Simulation summary

We ran B3LYP-D4/C-PCM on the second transition state in the aqueous cleavage of the Si-H bond of Si(OH)-H on an edge of a ten-atom cage cut from silicon and capped with H, as on a (100) face (a cluster model of silicon) by HF2⁻ (3 further explicit waters, etchant at 1 mol/L, associative path; at this point: Si-H breaks and 2 H transfers) and found that its r(Si–H_leaving) is 1.828 angstrom and its magnitude of the unstable-mode frequency is 868 cm-1.

When Ru_Mo defect 1.2 Å beneath the Si-terminated hexagonal MoSi2(10-11) surface is calculated with rev-vdW-DF2, the h_Ru above the clean-surface top atomic plane is -1.33 angstrom, the displacement Δr of Ru from its nominal lattice site is 0.13 angstrom, the closest ruthenium–silicon contact distance is 2.41 angstrom, the Ru Bader charge is -0.77 e and the largest atomic displacement in the host lattice is 0.10 angstrom.